DFT results

Within PBEsol+D3(BJ), AuAlS₂ in P4₂/m, No. 84 is found to have a theoretical band gap of 3.08 eV.
A (100)-cut slab of Ti₆RuFe (thickness ≈ 11 Å, indexed as {110} in the underlying tetragonal cell, Co substituted for the outermost Fe) was studied in HSE, where its theoretical band gap equals 0.00 eV.
Within r²SCAN, MnCo3B2 in Fmm2 is found to have a theoretical band gap of 0.00 eV.
The (11-20) surface of Ni7Cu2 in P-31m (8.5 Å film) was studied in HSEsol, where its theoretical band gap equals 0.00 eV.
The (110) surface of BeH2 in I-42d (8.3 Å film) was studied in mTASK, where its theoretical band gap equals 8.21 eV.
A (0 0 1) slab of FeB-type ZrGe (13.4 Å slab) was studied in HSE, where its theoretical band gap equals 0.00 eV. When bulk ZrGe (Pnma) is measured, the band gap is 0 eV (metallic, no gap).
The (110) surface of PtAgCu2 in P4/mmm (3.9 Å film) was studied in EV93, where its theoretical band gap equals 0.00 eV.
A (1 1 0) slab of K₂NaZnF₆ in Fm-3m, No. 225 (8.8 Å slab) was studied in BEEF-vdW, where its theoretical band gap equals 0.00 eV.
A (1 0 1) slab of PdNiSn₄ in P4/mmm, No. 123 (3.7 Å slab) was studied in HISS, where its theoretical band gap equals 0.00 eV.
A (1 0 1) slab of Ti₄Mo in I4/m, No. 87 (8.7 Å slab) was studied in HSEsol, where its theoretical band gap equals 0.00 eV.
Within HSE12s, TaAu in P4/mmm, No. 123 is found to have a theoretical band gap of 0.00 eV.
The (100) surface of Ag2GeS2Se in Cmc21 (11.8 Å film) was studied in HSE, where its theoretical band gap equals 2.04 eV.
A two-dimensional structure of Hf₂ZrS₃Se₃ in P31m, No. 157 (3-layer slab) was studied in HSE06+D3, where its theoretical band gap equals 1.37 eV.
Within r²SCAN, Ca2Zn4AlSn3 in C222 is found to have a theoretical band gap of 0.00 eV.
The (10-10) surface of Mg2Ge in P-62m (18.5 Å film) was studied in r2SCAN+SOC, where its theoretical band gap equals 0.00 eV. As measured, bulk Mg2Ge (Fm-3m) has a band gap of 0.55 eV (polycrystal, thermal gap, extrapolated to 0 K).
Within WC, a (0001) slab of Ti₄Mo₃ in R-3m, No. 166 (12.8 Å slab) is found to have a theoretical band gap of 0.00 eV.
Within r²SCAN, a (1 1 0) slab of NaSrAs in F-43m, No. 216 (12.6 Å slab) is found to have a theoretical band gap of 1.20 eV.
A (1 0 0) slab of Hg₂Zn₃Se₅ in Imm2, No. 44 (4.1 Å slab) was studied in HSE, where its theoretical band gap equals 2.64 eV.
As₂SSe₂ in R-3m, No. 166 was studied in HSE06+D3, where its theoretical band gap equals 0.96 eV. Measurements on As2SSe2 (amorphous) find an optical gap of 1.62 eV (298 K, glass; edge at 15% transmission, 0.178 cm thick (absorption about 8 cm-1), optical transmission).
A (0 0 1) slab of FeCo₄Ni₄ in I4/mmm, No. 139 (5.2 Å slab) was studied in HSE, where its theoretical band gap equals 0.00 eV.
Within GGA-PBEsol, Sr4Pb4S4TeSe3 in R3m is found to have a theoretical band gap of 1.50 eV.
Ba₃LaS₄ in P2/c, No. 13 was studied in HSE, where its theoretical band gap equals 0.00 eV.
Within HSE, a (1 0 0) slab of ScAlGe in C2/m, No. 12 (8.2 Å slab) is found to have a theoretical band gap of 0.00 eV.
Zn₂Cd₂STe₃ in Cmm2, No. 35 was studied in GLLB-SC, where its theoretical band gap equals 1.32 eV.